DFT results

1. α-quartz silicon(IV) oxide, pair made of Si-site Zr and interstitial Na (Zr(Si)–Na(i)), charge 0, spin 1/2, about C1 symmetry, nucleus: Zr with 4 O at 1.97 to 2.06 Å, part of the defect and with the most spin: r2SCAN on HSE06 geometries (remark: not checked against measurements; this charge is never the stable one) quadrupole interaction constant eQV_zz/h for zirconium-91 68.5 MHz
2. Al(N(CH3)2)Cl on the Al-terminated NiAl(100) surface: RPBE//rev-vdW-DF2 (remark: the same calculation in rev-vdW-DF2 missed its lab check) energy of formation from Al(s), CH4(g), NH3(g), HCl(g) and H2(g) -0.39 eV
3. F-covered monoclinic HfO2(-111), 18.3 F atoms/nm², ligand transfer F* + SiFCl3 → Cl* + SiF2Cl2, which hands Cl to a top Hf atom (originally bonded to 5 F and 3 O), 1.31 nm² slab cell: rev-vdW-DF2//r2SCAN+rVV10 (remark: r2SCAN+rVV10 missed its lab check on barriers; the barrier may be largely the molecule's release from another site; the starting site has a lower form; the surface is metastable, as it has a lower form) E(TS) − E(adsorbed state) 1.09 eV, relative energy of the transition state, with the separated reactants as zero 0.70 eV, barrier for the reverse step, starting from the adsorbed products 0.59 eV
4. amorphous In-Ga-Zn oxide (In:Ga:Zn = 5:1:6), Zn atom (neighbours O at 1.90, 1.98 and 2.01 Å; nearest metal Zn at 2.72 Å; 1.9 Å from the defect) with the most spin in its sphere at an O vacancy with one H 4.0 Å away (charge 0; as H on metal; the missing O was bonded to 4 Zn; the metals nearest to the vacant site are Zn at 1.7 Å, Zn at 1.9 Å, Zn at 2.0 Å, In at 2.5 Å and Zn at 3.2 Å): LAK on r2SCAN geometries (remark: not checked against measurements; a learned potential made the glass; it may ionize in a larger cell; the isotropic part lacks core polarization; this form is never the stable one in HSE06) ⁶⁷Zn Fermi contact coupling constant 257 MHz, ⁶⁷Zn hyperfine coupling Axx (smallest-magnitude principal value) 246 MHz, intermediate-magnitude ⁶⁷Zn A-tensor principal component 248 MHz, ⁶⁷Zn hyperfine tensor eigenvalue of greatest magnitude 279 MHz
5. non-crystalline Ga-Zn oxide of metal composition Ga:Zn = 2:1, O atom (bonded to 1 Ga and 2 Zn at 1.87 to 1.96 Å), defect-free quenched configuration #5: r2SCAN meta-GGA (remark: such values missed their lab check; a learned potential made the glass; the sign means little, as η is near 1) C_Q(¹⁷O) 4.10 MHz, η (EFG) 0.99
6. Cd–Se bond cleavage in Cd(OH)(H2O)2-SeH (a cluster model of CdSe) by H3PO4 in aqueous solution, extra explicit H2O: 3, etchant: 1 mol/L, pathway: direct, no adduct: PBE0-D3(BJ)/SMD//B3LYP-D4 (remark: this method missed its lab check; the metal has fewer neighbors than in many solids, so may react far more easily than its film; the metal may hold too few waters; ωB97M-V's barriers on metals are below measured ones) activation free energy at 25 °C (largest rise from the reactants or any earlier minimum, on or off the pathway) 57.4 kJ/mol, log₁₀(k_TST/s⁻¹) per bond (25 °C, [etchant] = 1 M) 2.7
7. N on C's site with added H near the interface of nitrided SiO2 on the polar faces of 4H-SiC, 1.4 Å into the 4H-SiC from interface 1, the Si face, (0001), of 4H-SiC against nitrided SiO2: HISS (remark: one site in one model; a metastable level in HSE06; its depth differs with its charge; the same calculation in HSE06 missed its lab check) thermodynamic charge-state transition energy (+2/+1) measured from the valence band top of 4H-SiC 3.29 eV, thermodynamic charge-state transition energy (+1/0) measured from the valence band top of 4H-SiC 1.53 eV
8. a shorted capacitor of tetragonal (P4mm) KNbO3 (001) between LaO-ended LaNiO3(001) electrodes, 17 cation planes thick, ending in NbO2, cubic perovskite LaNiO3 strained to fit the film, started as one domain, polarity named as it started, at the interface that the polarization points away from: r2SCAN+rVV10 (remark: not checked against measurements; the film split into two opposed domains, so its polarization and field are only means) area-normalised count of contacts from film niobium to electrode lanthanum 25.4 per nm², shortest Nb(film)–La(electrode) distance 3.61 Å, average contact length d_avg from niobium in the film to lanthanum in the electrode 3.61 Å, area-normalised count of contacts from film potassium to electrode lanthanum 6.3 per nm², shortest K(film)–La(electrode) distance 4.26 Å, average contact length d_avg from potassium in the film to lanthanum in the electrode 4.26 Å
9. reaction 1/2 [RhCl(CO)2]2(g) + 1/6 SiH4(g) → Rh(s) + 1/6 SiCl2(g) + 2 CO(g) + 2/3 HCl(g): ωB97M-V with measured sublimation enthalpies (remark: this method missed its lab check) reaction enthalpy at 298 K 0.54 eV
10. an Al vacancy near the interface of pseudomorphic Al0.5Ga0.5N on GaN(0001), 1.6 Å into the Al0.5Ga0.5N from interface 1, the Ga face, (0001), of GaN against Al0.5Ga0.5N, at a site bonded to 4 N: HSE06 hybrid DFT (remark: one site in one model; the defect moves or rebonds away from this site; this method missed its lab check) Fermi contact coupling of 14N at the atom carrying the most spin, charge state +4 30.3 MHz
11. aqueous cleavage of the Si-Si bond of Si(OSiH3)(SiH3)(OH)-SiH3 (a cluster model of silicon with oxygen) by F⁻, 3 additional explicit water molecules, 1 M etchant, associative mechanism: ωB97M-V/SMD//B3LYP-D4 (remark: this method missed its lab check; the change with temperature is unreliable) overall free-energy barrier ΔG‡ (80 °C, largest climb from the reactants or any earlier minimum) 50.7 kJ/mol, log₁₀(k_TST/s⁻¹) per bond (80 °C, [etchant] = 1 M) 5.4
12. m-zirconium(IV) oxide, interstitial C (C(i)), M_tot = 1 μ_B at q = +3, M_tot = 0 μ_B at q = +2, metastable state at q = +3: HSE06 + one-dimensional multiphonon theory (remark: one charge is never the lowest (negative U); the host also self-traps holes; the repulsion is overstated; such values missed their lab check badly, and real capture can be far faster) σp (direct multiphonon, 300 K, q = +2) 3.7e-19 cm², σp (direct multiphonon, 150 K, q = +2) 1.7e-20 cm², σp (direct multiphonon, 450 K, q = +2) 1.5e-18 cm², Cp (300 K, direct multiphonon capture, defect charge q = +2 before capture) 2.4e-12 cm³/s, thermal activation energy of σp near 300 K, hole capture by the defect in charge state +2 0.10 eV